Relaxed structures from a DFT study of a neutral Ge atom on C's site in H-covered diamond(001)-2×1

They can include metastable forms and reference structures, such as a clean host or a free molecule. Learned potentials proposed many of the starting structures, and made any amorphous part.

A slab (C223GeH32), relaxed in r2SCAN+rVV10 with the first 48 atoms held:
256
Lattice="10.0618 0 0 0 10.0618 0 0 0 25" pbc="T T F"
H 1.184 0 6
H 3.847 0 6
H 6.215 0 6
H 8.878 0 6
H 1.184 2.515 6
H 3.847 2.515 6
H 6.215 2.515 6
H 8.878 2.515 6
H 1.184 5.031 6
H 3.847 5.031 6
H 6.215 5.031 6
H 8.878 5.031 6
H 1.184 7.546 6
H 3.847 7.546 6
H 6.215 7.546 6
H 8.878 7.546 6
C 0.8 0 7.01
C 4.231 0 7.01
C 5.831 0 7.01
C 9.262 0 7.01
C 0.8 2.515 7.01
C 4.231 2.515 7.01
C 5.831 2.515 7.01
C 9.262 2.515 7.01
C 0.8 5.031 7.01
C 4.231 5.031 7.01
C 5.831 5.031 7.01
C 9.262 5.031 7.01
C 0.8 7.546 7.01
C 4.231 7.546 7.01
C 5.831 7.546 7.01
C 9.262 7.546 7.01
C 1.258 1.258 7.785
C 3.773 1.258 7.785
C 6.289 1.258 7.785
C 8.804 1.258 7.785
C 1.258 3.773 7.785
C 3.773 3.773 7.785
C 6.289 3.773 7.785
C 8.804 3.773 7.785
C 1.258 6.289 7.785
C 3.773 6.289 7.785
C 6.289 6.289 7.785
C 8.804 6.289 7.785
C 1.258 8.804 7.785
C 3.773 8.804 7.785
C 6.289 8.804 7.785
C 8.804 8.804 7.785
C 2.516 1.258 8.623
C 7.546 1.258 8.623
C 2.516 3.773 8.623
C 7.546 3.773 8.623
C 2.516 6.288 8.623
C 7.546 6.288 8.623
C 2.516 8.804 8.623
C 7.546 8.804 8.623
C 0 1.258 8.782
C 5.031 1.258 8.782
C 0 3.773 8.781
C 5.031 3.773 8.781
C 0 6.288 8.782
C 5.031 6.288 8.782
C 0 8.804 8.782
C 5.031 8.804 8.782
C 2.516 0 9.546
C 7.546 0 9.546
C 2.516 2.516 9.546
C 7.546 2.516 9.546
C 2.516 5.031 9.546
C 7.546 5.031 9.546
C 2.516 7.546 9.546
C 7.546 7.546 9.546
C 0 0 9.633
C 5.031 0 9.633
C 0 2.516 9.633
C 5.031 2.516 9.633
C 0 5.031 9.633
C 5.031 5.031 9.633
C 0 7.546 9.633
C 5.031 7.546 9.633
C 1.27 0 10.48
C 3.762 0.001 10.481
C 6.3 0.001 10.481
C 8.792 0.001 10.48
C 1.27 2.516 10.481
C 3.762 2.516 10.481
C 6.3 2.516 10.481
C 8.792 2.516 10.481
C 1.27 5.03 10.481
C 3.762 5.03 10.481
C 6.3 5.03 10.481
C 8.792 5.03 10.481
C 1.27 7.546 10.48
C 3.762 7.546 10.481
C 6.3 7.546 10.481
C 8.792 7.546 10.48
C 1.271 1.259 11.37
C 3.761 1.259 11.37
C 6.301 1.259 11.37
C 8.791 1.259 11.37
C 1.271 3.773 11.371
C 3.761 3.773 11.371
C 6.301 3.773 11.371
C 8.791 3.773 11.37
C 1.271 6.288 11.37
C 3.761 6.288 11.37
C 6.301 6.287 11.37
C 8.791 6.287 11.37
C 1.271 8.804 11.368
C 3.761 8.804 11.369
C 6.301 8.804 11.369
C 8.79 8.804 11.368
C 0 1.259 12.256
C 2.517 1.259 12.262
C 5.031 1.259 12.259
C 7.545 1.26 12.262
C 0 3.773 12.257
C 2.516 3.773 12.264
C 5.031 3.773 12.261
C 7.545 3.773 12.264
C 0 6.288 12.256
C 2.517 6.287 12.262
C 5.031 6.287 12.259
C 7.545 6.287 12.262
C -0.001 8.804 12.253
C 2.517 8.804 12.261
C 5.032 8.804 12.257
C 7.545 8.804 12.261
C 0 0 13.146
C 2.517 0.001 13.144
C 7.546 0.002 13.144
C 2.517 2.517 13.149
C 7.544 2.518 13.149
C 2.517 5.03 13.149
C 7.544 5.029 13.149
C 0 7.547 13.146
C 2.517 7.545 13.144
C 7.546 7.545 13.144
C 5.032 0.001 13.151
C 0 2.517 13.152
C 5.03 2.517 13.157
C 0 5.03 13.152
C 5.03 5.029 13.157
C 5.032 7.545 13.151
C 1.27 -0.001 14.031
C 3.762 0.002 14.038
C 6.304 0.003 14.037
C 8.791 0 14.033
C 1.273 2.516 14.039
C 3.76 2.517 14.047
C 6.299 2.518 14.047
C 8.789 2.516 14.038
C 1.273 5.031 14.039
C 3.76 5.029 14.047
C 6.299 5.028 14.047
C 8.789 5.03 14.038
C 1.27 7.547 14.031
C 3.762 7.544 14.038
C 6.304 7.544 14.037
C 8.791 7.546 14.033
C 1.269 1.253 14.92
C 3.761 1.26 14.933
C 6.302 1.262 14.933
C 8.791 1.256 14.923
C 1.273 3.773 14.933
C 3.758 3.773 14.946
C 6.295 3.773 14.948
C 8.789 3.773 14.928
C 1.269 6.294 14.92
C 3.761 6.286 14.933
C 6.302 6.285 14.933
C 8.791 6.291 14.923
C 1.271 8.804 14.919
C 3.762 8.804 14.921
C 6.308 8.804 14.918
C 8.792 8.804 14.921
C 5.04 8.804 15.749
C -0.001 1.255 15.76
C 5.034 1.263 15.78
C 5.018 3.773 15.805
C 10.06 3.773 15.764
C -0.001 6.291 15.76
C 5.034 6.283 15.78
C 0.002 8.804 15.76
C 2.507 1.248 15.862
C 7.551 1.255 15.868
C 2.52 3.773 15.887
C 7.545 3.773 15.878
C 2.507 6.298 15.862
C 7.551 6.291 15.868
C 2.513 8.804 15.861
C 7.551 8.804 15.865
C 10.06 2.512 16.611
C 10.06 5.034 16.611
C 0.002 7.548 16.611
C 5.04 7.555 16.603
C 0.002 10.06 16.611
C 5.04 10.054 16.603
C 5.021 2.525 16.671
C 5.021 5.022 16.671
C 2.502 2.486 16.797
C 7.553 2.504 16.795
C 7.553 5.043 16.795
C 2.502 5.06 16.797
C 7.552 7.549 16.792
C 2.516 7.557 16.788
C 2.516 10.052 16.788
C 7.552 10.059 16.792
C 3.809 2.401 17.628
C 1.163 2.508 17.598
C 6.226 2.51 17.635
C 8.896 2.512 17.604
C 1.163 5.039 17.598
C 6.226 5.037 17.635
C 8.896 5.035 17.604
C 3.809 5.146 17.628
C 1.171 7.549 17.604
C 8.896 7.548 17.603
C 3.873 7.583 17.585
C 6.209 7.554 17.597
C 3.873 10.026 17.585
C 1.171 10.059 17.604
C 6.209 10.054 17.597
C 8.896 10.06 17.603
C 4.21 1.169 18.407
C 5.851 1.231 18.421
C 0.811 1.255 18.414
C 9.251 1.255 18.415
C 0.817 3.773 18.403
C 9.26 3.773 18.41
C 0.811 6.291 18.414
C 5.851 6.315 18.421
C 9.251 6.292 18.415
C 4.21 6.377 18.407
C 0.813 8.804 18.415
C 4.225 8.804 18.394
C 5.851 8.804 18.407
C 9.251 8.804 18.414
C 6.1 3.773 18.504
Ge 4.159 3.773 18.888
H 3.784 1.114 19.415
H 6.267 1.206 19.434
H 1.244 1.259 19.42
H 8.82 1.253 19.421
H 1.237 3.773 19.414
H 6.777 3.773 19.358
H 8.855 3.773 19.425
H 1.244 6.287 19.42
H 6.267 6.34 19.434
H 8.82 6.293 19.421
H 3.784 6.433 19.415
H 1.243 8.804 19.422
H 3.784 8.804 19.397
H 6.276 8.804 19.416
H 8.82 8.804 19.42
H 3.554 3.774 20.284

A slab (C223GeH32), relaxed in r2SCAN+rVV10 with the first 48 atoms held:
256
Lattice="10.0618 0 0 0 10.0618 0 0 0 25" pbc="T T F"
H 1.184 0 6
H 3.847 0 6
H 6.215 0 6
H 8.878 0 6
H 1.184 2.515 6
H 3.847 2.515 6
H 6.215 2.515 6
H 8.878 2.515 6
H 1.184 5.031 6
H 3.847 5.031 6
H 6.215 5.031 6
H 8.878 5.031 6
H 1.184 7.546 6
H 3.847 7.546 6
H 6.215 7.546 6
H 8.878 7.546 6
C 0.8 0 7.01
C 4.231 0 7.01
C 5.831 0 7.01
C 9.262 0 7.01
C 0.8 2.515 7.01
C 4.231 2.515 7.01
C 5.831 2.515 7.01
C 9.262 2.515 7.01
C 0.8 5.031 7.01
C 4.231 5.031 7.01
C 5.831 5.031 7.01
C 9.262 5.031 7.01
C 0.8 7.546 7.01
C 4.231 7.546 7.01
C 5.831 7.546 7.01
C 9.262 7.546 7.01
C 1.258 1.258 7.785
C 3.773 1.258 7.785
C 6.289 1.258 7.785
C 8.804 1.258 7.785
C 1.258 3.773 7.785
C 3.773 3.773 7.785
C 6.289 3.773 7.785
C 8.804 3.773 7.785
C 1.258 6.289 7.785
C 3.773 6.289 7.785
C 6.289 6.289 7.785
C 8.804 6.289 7.785
C 1.258 8.804 7.785
C 3.773 8.804 7.785
C 6.289 8.804 7.785
C 8.804 8.804 7.785
C 2.516 1.258 8.624
C 7.546 1.258 8.623
C 2.516 3.773 8.624
C 7.546 3.773 8.623
C 2.516 6.289 8.624
C 7.546 6.289 8.623
C 2.516 8.804 8.624
C 7.546 8.804 8.623
C 0.001 1.258 8.781
C 5.03 1.258 8.782
C 0.001 3.773 8.781
C 5.03 3.773 8.782
C 0.001 6.289 8.781
C 5.03 6.289 8.782
C 0.001 8.804 8.781
C 5.03 8.804 8.782
C 2.516 0 9.547
C 7.546 0 9.546
C 2.516 2.515 9.547
C 7.546 2.515 9.546
C 2.516 5.031 9.547
C 7.546 5.031 9.546
C 2.516 7.546 9.547
C 7.546 7.546 9.546
C 0.001 0 9.633
C 5.03 0 9.633
C 0.001 2.515 9.633
C 5.03 2.515 9.633
C 0.001 5.031 9.633
C 5.03 5.031 9.633
C 0.001 7.546 9.633
C 5.03 7.546 9.633
C 1.271 0 10.481
C 3.762 0 10.482
C 6.299 0 10.481
C 8.793 0 10.479
C 1.27 2.515 10.481
C 3.761 2.515 10.482
C 6.299 2.515 10.481
C 8.793 2.515 10.479
C 1.271 5.031 10.481
C 3.762 5.03 10.482
C 6.299 5.031 10.481
C 8.793 5.031 10.479
C 1.271 7.546 10.481
C 3.762 7.546 10.482
C 6.299 7.546 10.48
C 8.793 7.546 10.479
C 1.272 1.258 11.371
C 3.76 1.258 11.372
C 6.3 1.258 11.37
C 8.791 1.258 11.368
C 1.272 3.773 11.371
C 3.76 3.773 11.372
C 6.3 3.773 11.37
C 8.791 3.773 11.368
C 1.273 6.288 11.37
C 3.761 6.288 11.371
C 6.3 6.288 11.369
C 8.792 6.289 11.367
C 1.273 8.804 11.37
C 3.761 8.805 11.371
C 6.3 8.804 11.369
C 8.792 8.804 11.367
C 0 1.258 12.255
C 2.516 1.259 12.266
C 5.029 1.259 12.261
C 7.545 1.258 12.26
C 0 3.773 12.255
C 2.516 3.772 12.266
C 5.029 3.772 12.261
C 7.545 3.773 12.26
C 0.002 6.289 12.254
C 2.518 6.288 12.265
C 5.029 6.288 12.259
C 7.546 6.289 12.258
C 0.002 8.803 12.254
C 2.518 8.805 12.265
C 5.029 8.805 12.259
C 7.546 8.804 12.258
C 7.545 -0.001 13.14
C 7.542 2.515 13.145
C 10.06 2.515 13.149
C -0.001 5.033 13.146
C 7.545 5.032 13.14
C 0.005 7.546 13.149
C 2.52 7.546 13.15
C 7.548 7.546 13.14
C -0.001 10.06 13.146
C 2.517 0.002 13.15
C 5.03 0.002 13.156
C 2.516 2.515 13.153
C 5.028 2.515 13.16
C 2.517 5.029 13.15
C 5.03 5.028 13.156
C 5.032 7.546 13.153
C 6.304 0.001 14.036
C 1.269 2.515 14.039
C 6.299 2.515 14.044
C 8.785 2.515 14.032
C 1.268 5.033 14.035
C 6.304 5.03 14.036
C 8.788 5.033 14.029
C 1.279 7.546 14.042
C 3.763 7.546 14.045
C 6.306 7.546 14.034
C 8.796 7.546 14.03
C 1.268 10.059 14.035
C 8.788 10.06 14.029
C 3.759 0.005 14.051
C 3.758 2.515 14.055
C 3.759 5.025 14.051
C 1.258 1.248 14.922
C 6.299 1.254 14.931
C 8.781 1.253 14.916
C 1.258 3.783 14.922
C 6.299 3.777 14.931
C 8.781 3.778 14.916
C 1.278 6.286 14.93
C 3.766 6.283 14.936
C 6.31 6.286 14.919
C 8.797 6.291 14.916
C 1.278 8.806 14.93
C 3.766 8.809 14.936
C 6.31 8.806 14.919
C 8.797 8.802 14.916
C 3.757 1.265 14.953
C 3.757 3.766 14.953
C 5.037 1.262 15.795
C 10.041 1.253 15.755
C 5.037 3.768 15.795
C 10.041 3.778 15.755
C 0.006 6.29 15.761
C 5.046 6.283 15.764
C 0.006 8.803 15.761
C 5.046 8.81 15.764
C 2.49 1.253 15.88
C 7.543 1.254 15.867
C 2.49 3.778 15.88
C 7.543 3.776 15.867
C 2.525 6.285 15.885
C 7.56 6.292 15.855
C 2.525 8.808 15.885
C 7.56 8.801 15.855
C 5.054 0 16.64
C 5.079 2.515 16.65
C 9.992 2.515 16.597
C 5.054 5.031 16.64
C 10.06 5.034 16.611
C 0.009 7.546 16.613
C 5.054 7.546 16.594
C 10.06 10.059 16.611
C 2.524 0.004 16.831
C 2.333 2.515 16.755
C 7.538 2.515 16.801
C 2.524 5.027 16.831
C 7.562 5.045 16.78
C 2.528 7.546 16.8
C 7.564 7.546 16.778
C 7.562 10.048 16.78
C 1.162 0.003 17.614
C 1.058 2.515 17.557
C 6.223 2.515 17.638
C 8.852 2.515 17.597
C 1.162 5.028 17.614
C 8.892 5.038 17.595
C 6.25 5.052 17.601
C 1.176 7.546 17.613
C 3.894 7.546 17.577
C 6.231 7.546 17.582
C 8.9 7.546 17.598
C 6.25 10.04 17.601
C 8.892 10.054 17.595
C 3.918 5.085 17.669
C 3.918 10.008 17.669
Ge 3.707 2.515 18.005
C 0.77 1.267 18.4
C 9.222 1.253 18.406
C 0.77 3.764 18.4
C 9.222 3.778 18.406
C 0.808 6.287 18.422
C 5.884 6.315 18.402
C 9.248 6.291 18.411
C 4.252 6.352 18.398
C 4.252 8.741 18.398
C 0.808 8.806 18.422
C 5.884 8.778 18.402
C 9.248 8.802 18.411
C 5.966 1.204 18.464
C 5.966 3.827 18.464
C 4.401 0.98 18.726
C 4.401 4.051 18.726
H 6.522 1.194 19.407
H 8.795 1.245 19.413
H 1.215 1.313 19.4
H 1.215 3.717 19.4
H 6.522 3.837 19.407
H 8.795 3.786 19.413
H 1.233 6.284 19.431
H 6.313 6.328 19.41
H 8.81 6.292 19.415
H 3.822 6.387 19.404
H 3.822 8.706 19.404
H 1.233 8.808 19.431
H 6.313 8.765 19.41
H 8.81 8.8 19.415
H 4.166 0.689 19.747
H 4.166 4.342 19.747

A slab (C223GeH32), relaxed in r2SCAN+rVV10 with the first 48 atoms held:
256
Lattice="10.0618 0 0 0 10.0618 0 0 0 25" pbc="T T F"
H 1.184 0 6
H 3.847 0 6
H 6.215 0 6
H 8.878 0 6
H 1.184 2.515 6
H 3.847 2.515 6
H 6.215 2.515 6
H 8.878 2.515 6
H 1.184 5.031 6
H 3.847 5.031 6
H 6.215 5.031 6
H 8.878 5.031 6
H 1.184 7.546 6
H 3.847 7.546 6
H 6.215 7.546 6
H 8.878 7.546 6
C 0.8 0 7.01
C 4.231 0 7.01
C 5.831 0 7.01
C 9.262 0 7.01
C 0.8 2.515 7.01
C 4.231 2.515 7.01
C 5.831 2.515 7.01
C 9.262 2.515 7.01
C 0.8 5.031 7.01
C 4.231 5.031 7.01
C 5.831 5.031 7.01
C 9.262 5.031 7.01
C 0.8 7.546 7.01
C 4.231 7.546 7.01
C 5.831 7.546 7.01
C 9.262 7.546 7.01
C 1.258 1.258 7.785
C 3.773 1.258 7.785
C 6.289 1.258 7.785
C 8.804 1.258 7.785
C 1.258 3.773 7.785
C 3.773 3.773 7.785
C 6.289 3.773 7.785
C 8.804 3.773 7.785
C 1.258 6.289 7.785
C 3.773 6.289 7.785
C 6.289 6.289 7.785
C 8.804 6.289 7.785
C 1.258 8.804 7.785
C 3.773 8.804 7.785
C 6.289 8.804 7.785
C 8.804 8.804 7.785
C 2.515 1.258 8.624
C 7.546 1.258 8.623
C 2.515 3.773 8.624
C 7.546 3.773 8.623
C 2.515 6.289 8.623
C 7.546 6.288 8.623
C 2.515 8.804 8.623
C 7.546 8.804 8.623
C 0 1.258 8.782
C 5.031 1.258 8.782
C 0 3.773 8.782
C 5.031 3.773 8.782
C 0 6.289 8.781
C 5.031 6.289 8.781
C 0 8.804 8.781
C 5.031 8.804 8.781
C 2.515 0 9.547
C 7.546 0 9.546
C 2.515 2.515 9.547
C 7.546 2.515 9.547
C 2.515 5.031 9.547
C 7.546 5.03 9.546
C 2.515 7.546 9.545
C 7.546 7.546 9.544
C 0 0 9.633
C 5.031 0 9.633
C 0 2.515 9.634
C 5.031 2.515 9.634
C 0 5.031 9.633
C 5.031 5.031 9.633
C 0 7.546 9.632
C 5.031 7.546 9.632
C 1.27 0 10.481
C 3.761 0 10.481
C 6.3 0 10.481
C 8.793 0 10.481
C 1.27 2.515 10.482
C 3.761 2.515 10.482
C 6.3 2.515 10.481
C 8.793 2.515 10.481
C 1.27 5.031 10.481
C 3.761 5.031 10.481
C 6.3 5.031 10.481
C 8.793 5.031 10.481
C 1.27 7.546 10.48
C 3.761 7.546 10.48
C 6.302 7.546 10.478
C 8.791 7.546 10.478
C 1.271 1.258 11.372
C 3.76 1.258 11.372
C 6.301 1.258 11.371
C 8.791 1.258 11.371
C 1.271 3.773 11.372
C 3.76 3.773 11.372
C 6.301 3.773 11.371
C 8.791 3.773 11.371
C 1.271 6.29 11.369
C 3.76 6.29 11.369
C 6.302 6.29 11.367
C 8.79 6.29 11.367
C 1.271 8.803 11.369
C 3.76 8.803 11.369
C 6.302 8.803 11.367
C 8.79 8.803 11.367
C 0.001 1.257 12.258
C 2.515 1.257 12.266
C 5.03 1.257 12.258
C 7.546 1.258 12.264
C 0.001 3.774 12.258
C 2.515 3.774 12.266
C 5.03 3.774 12.258
C 7.546 3.772 12.264
C 2.515 6.29 12.264
C 5.033 6.291 12.253
C 7.546 6.289 12.261
C 10.06 6.291 12.253
C 2.515 8.803 12.264
C 5.033 8.801 12.253
C 7.546 8.804 12.261
C 10.06 8.801 12.253
C 7.546 0.001 13.147
C 2.515 5.034 13.147
C 5.034 5.038 13.145
C 7.546 5.03 13.147
C 10.059 5.038 13.145
C 0 7.546 13.15
C 5.03 7.546 13.15
C 7.546 7.546 13.143
C 2.515 10.059 13.147
C 5.034 10.054 13.145
C 10.059 10.054 13.145
C 0.002 2.516 13.157
C 2.515 2.516 13.154
C 5.028 2.515 13.157
C 7.546 2.515 13.15
C 2.515 7.546 13.152
C 6.3 -0.001 14.037
C 8.793 -0.001 14.037
C 1.274 2.515 14.049
C 3.757 2.516 14.049
C 6.299 2.515 14.043
C 8.794 2.515 14.043
C 1.257 5.042 14.031
C 3.773 5.042 14.031
C 6.3 5.032 14.037
C 8.793 5.032 14.037
C 1.271 7.546 14.046
C 3.76 7.546 14.046
C 6.3 7.546 14.033
C 8.793 7.546 14.033
C 1.257 10.051 14.031
C 3.773 10.051 14.031
C 1.262 1.231 14.922
C 3.769 1.23 14.922
C 6.299 1.258 14.932
C 8.794 1.258 14.932
C 1.262 3.8 14.922
C 3.769 3.8 14.922
C 6.299 3.773 14.932
C 8.794 3.773 14.932
C 1.268 6.292 14.938
C 3.763 6.292 14.938
C 6.301 6.291 14.922
C 8.792 6.291 14.922
C 1.268 8.801 14.938
C 3.763 8.801 14.938
C 6.301 8.802 14.922
C 8.792 8.802 14.922
C 2.515 1.118 15.799
C 5.034 1.256 15.793
C 10.058 1.256 15.793
C 5.035 3.775 15.793
C 10.058 3.775 15.793
C 2.515 3.913 15.799
C 5.035 6.289 15.772
C 10.058 6.289 15.772
C 5.035 8.804 15.772
C 10.058 8.804 15.772
C 7.546 1.253 15.861
C 7.546 3.778 15.861
C 2.515 6.31 15.903
C 7.546 6.295 15.853
C 2.515 8.783 15.903
C 7.546 8.798 15.853
C 5.046 5.032 16.635
C 10.047 5.032 16.635
C 5.037 7.546 16.62
C 10.055 7.546 16.62
C 5.046 10.061 16.635
C 10.047 10.061 16.635
C 5.079 2.515 16.678
C 10.014 2.515 16.678
C 7.546 2.515 16.779
C 2.515 5.065 16.823
C 7.546 5.051 16.772
C 2.515 7.546 16.82
C 7.546 7.546 16.78
C 2.515 10.028 16.823
C 7.546 10.042 16.772
Ge 2.515 2.515 16.969
C 6.278 2.515 17.617
C 8.814 2.515 17.617
C 6.24 5.049 17.596
C 8.853 5.049 17.596
C 1.153 7.546 17.623
C 3.878 7.546 17.623
C 6.215 7.546 17.598
C 8.878 7.546 17.598
C 6.24 10.044 17.596
C 8.853 10.044 17.596
C 1.125 0.001 17.653
C 3.905 0.001 17.653
C 1.125 5.03 17.653
C 3.905 5.03 17.653
C 0.951 2.515 17.841
C 4.08 2.516 17.841
C 5.975 1.227 18.436
C 9.117 1.227 18.436
C 5.975 3.804 18.436
C 9.117 3.804 18.436
C 0.778 6.297 18.436
C 4.253 6.297 18.436
C 5.878 6.299 18.415
C 9.215 6.299 18.415
C 0.778 8.796 18.436
C 4.253 8.796 18.436
C 5.878 8.794 18.415
C 9.215 8.794 18.415
C 0.647 1.225 18.537
C 4.384 1.225 18.537
C 0.647 3.806 18.537
C 4.384 3.806 18.537
H 6.47 1.205 19.411
H 8.623 1.205 19.411
H 6.47 3.826 19.411
H 8.623 3.826 19.411
H 1.194 6.305 19.449
H 3.837 6.305 19.449
H 6.321 6.304 19.416
H 8.772 6.304 19.416
H 1.194 8.788 19.449
H 3.837 8.788 19.449
H 6.321 8.789 19.416
H 8.772 8.789 19.416
H 1.035 1.175 19.559
H 3.996 1.175 19.559
H 1.035 3.856 19.559
H 3.996 3.856 19.559

A slab (C223GeH32), relaxed in r2SCAN+rVV10 with the first 48 atoms held:
256
Lattice="10.0618 0 0 0 10.0618 0 0 0 25" pbc="T T F"
H 1.184 0 6
H 3.847 0 6
H 6.215 0 6
H 8.878 0 6
H 1.184 2.515 6
H 3.847 2.515 6
H 6.215 2.515 6
H 8.878 2.515 6
H 1.184 5.031 6
H 3.847 5.031 6
H 6.215 5.031 6
H 8.878 5.031 6
H 1.184 7.546 6
H 3.847 7.546 6
H 6.215 7.546 6
H 8.878 7.546 6
C 0.8 0 7.01
C 4.231 0 7.01
C 5.831 0 7.01
C 9.262 0 7.01
C 0.8 2.515 7.01
C 4.231 2.515 7.01
C 5.831 2.515 7.01
C 9.262 2.515 7.01
C 0.8 5.031 7.01
C 4.231 5.031 7.01
C 5.831 5.031 7.01
C 9.262 5.031 7.01
C 0.8 7.546 7.01
C 4.231 7.546 7.01
C 5.831 7.546 7.01
C 9.262 7.546 7.01
C 1.258 1.258 7.785
C 3.773 1.258 7.785
C 6.289 1.258 7.785
C 8.804 1.258 7.785
C 1.258 3.773 7.785
C 3.773 3.773 7.785
C 6.289 3.773 7.785
C 8.804 3.773 7.785
C 1.258 6.289 7.785
C 3.773 6.289 7.785
C 6.289 6.289 7.785
C 8.804 6.289 7.785
C 1.258 8.804 7.785
C 3.773 8.804 7.785
C 6.289 8.804 7.785
C 8.804 8.804 7.785
C 2.515 1.258 8.624
C 7.547 1.258 8.624
C 2.515 3.773 8.624
C 7.547 3.773 8.624
C 2.515 6.289 8.623
C 7.547 6.289 8.623
C 2.515 8.804 8.623
C 7.547 8.804 8.623
C 0 1.258 8.782
C 5.031 1.258 8.782
C 0 3.773 8.782
C 5.031 3.773 8.782
C 0 6.288 8.781
C 5.031 6.289 8.781
C 0 8.805 8.781
C 5.031 8.804 8.781
C 2.515 0 9.547
C 7.547 0 9.547
C 2.515 2.515 9.547
C 7.547 2.515 9.547
C 2.515 5.031 9.547
C 7.547 5.031 9.547
C 2.515 7.546 9.545
C 7.547 7.546 9.545
C 0 0.001 9.633
C 5.031 0 9.633
C 0 2.515 9.634
C 5.031 2.515 9.634
C 0 5.03 9.633
C 5.031 5.031 9.633
C 0 7.546 9.63
C 5.031 7.546 9.632
C 1.268 0 10.481
C 3.761 0 10.481
C 6.301 0 10.481
C 8.794 0 10.481
C 1.268 2.515 10.482
C 3.761 2.515 10.482
C 6.3 2.515 10.482
C 8.793 2.515 10.482
C 1.268 5.031 10.481
C 3.761 5.031 10.481
C 6.301 5.031 10.481
C 8.794 5.031 10.481
C 1.267 7.546 10.478
C 3.761 7.546 10.479
C 6.301 7.546 10.479
C 8.795 7.546 10.478
C 1.27 1.259 11.372
C 3.76 1.258 11.372
C 6.302 1.258 11.372
C 8.792 1.259 11.372
C 1.27 3.772 11.372
C 3.76 3.773 11.372
C 6.302 3.773 11.372
C 8.792 3.772 11.372
C 1.268 6.29 11.368
C 3.759 6.29 11.368
C 6.303 6.29 11.368
C 8.794 6.29 11.368
C 1.268 8.802 11.368
C 3.759 8.803 11.368
C 6.303 8.803 11.368
C 8.794 8.802 11.368
C 0 1.258 12.263
C 2.514 1.257 12.264
C 5.031 1.257 12.259
C 7.547 1.257 12.264
C 0 3.772 12.263
C 2.514 3.774 12.264
C 5.031 3.774 12.259
C 7.547 3.774 12.264
C 0 6.289 12.259
C 2.51 6.292 12.257
C 5.031 6.291 12.255
C 7.552 6.292 12.257
C 0 8.804 12.259
C 2.51 8.801 12.257
C 5.031 8.802 12.255
C 7.552 8.801 12.257
C 2.508 5.04 13.138
C 5.031 5.036 13.148
C 7.554 5.04 13.138
C 2.512 7.546 13.145
C 7.549 7.546 13.145
C 2.508 10.053 13.138
C 5.031 10.057 13.148
C 7.554 10.053 13.138
C 0 0 13.158
C 0 2.515 13.161
C 2.517 2.515 13.153
C 5.031 2.515 13.157
C 7.545 2.515 13.153
C 0 5.03 13.158
C 0 7.546 13.155
C 5.031 7.546 13.153
C 1.276 2.515 14.05
C 3.763 2.515 14.046
C 6.299 2.515 14.046
C 8.786 2.515 14.05
C 1.273 5.033 14.043
C 3.741 5.047 14.023
C 6.321 5.047 14.023
C 8.789 5.033 14.043
C 1.272 7.546 14.042
C 3.755 7.546 14.04
C 6.306 7.546 14.04
C 8.79 7.546 14.042
C 3.741 10.046 14.023
C 6.321 10.046 14.023
C 1.273 10.06 14.043
C 8.789 10.06 14.043
C 3.748 1.224 14.914
C 6.314 1.224 14.914
C 1.274 1.257 14.94
C 8.788 1.257 14.94
C 1.274 3.774 14.94
C 3.748 3.807 14.914
C 6.314 3.807 14.914
C 8.788 3.774 14.94
C 1.271 6.289 14.933
C 3.755 6.295 14.931
C 6.306 6.295 14.931
C 8.791 6.289 14.933
C 1.271 8.803 14.933
C 3.755 8.798 14.931
C 6.306 8.798 14.931
C 8.791 8.803 14.933
C 5.031 1.087 15.684
C 5.031 3.944 15.684
C 0 1.256 15.771
C 0 3.775 15.771
C 0 6.289 15.772
C 5.031 6.315 15.777
C 0 8.803 15.772
C 5.031 8.777 15.777
C 2.518 1.251 15.9
C 7.544 1.251 15.9
C 2.518 3.78 15.9
C 7.544 3.78 15.9
C 2.514 6.291 15.881
C 7.548 6.291 15.881
C 2.514 8.801 15.881
C 7.548 8.801 15.881
C 0 2.515 16.616
C 0 5.033 16.624
C 5.031 5.083 16.631
C 0 7.546 16.624
C 5.031 7.546 16.617
C 5.031 10.01 16.631
C 0 10.06 16.624
Ge 5.031 2.515 16.727
C 2.514 5.038 16.817
C 7.547 5.038 16.817
C 2.514 7.546 16.806
C 7.548 7.546 16.806
C 2.514 10.055 16.817
C 7.547 10.055 16.817
C 2.474 2.515 16.867
C 7.587 2.515 16.867
C 1.137 2.515 17.603
C 8.924 2.515 17.603
C 1.166 5.033 17.618
C 3.859 5.045 17.639
C 6.203 5.045 17.639
C 8.896 5.033 17.618
C 1.168 7.546 17.616
C 3.863 7.546 17.61
C 6.199 7.546 17.61
C 8.894 7.546 17.616
C 3.859 10.048 17.639
C 6.203 10.048 17.639
C 1.166 10.06 17.618
C 8.896 10.06 17.618
C 3.66 2.515 17.922
C 6.402 2.515 17.922
C 0.806 1.258 18.423
C 9.256 1.258 18.423
C 0.806 3.773 18.423
C 9.256 3.773 18.423
C 0.811 6.29 18.428
C 4.217 6.306 18.429
C 5.845 6.306 18.429
C 9.251 6.29 18.428
C 0.811 8.803 18.428
C 4.217 8.786 18.429
C 5.845 8.786 18.429
C 9.251 8.803 18.428
C 4.175 1.206 18.557
C 5.887 1.206 18.557
C 4.175 3.825 18.557
C 5.887 3.825 18.557
H 1.248 1.272 19.424
H 8.813 1.272 19.424
H 1.248 3.759 19.424
H 8.813 3.759 19.424
H 1.242 6.289 19.434
H 3.789 6.321 19.436
H 6.273 6.321 19.436
H 8.82 6.289 19.434
H 1.242 8.803 19.434
H 3.789 8.772 19.436
H 6.273 8.772 19.436
H 8.82 8.803 19.434
H 3.825 1.024 19.582
H 6.237 1.024 19.582
H 3.825 4.007 19.582
H 6.237 4.007 19.582
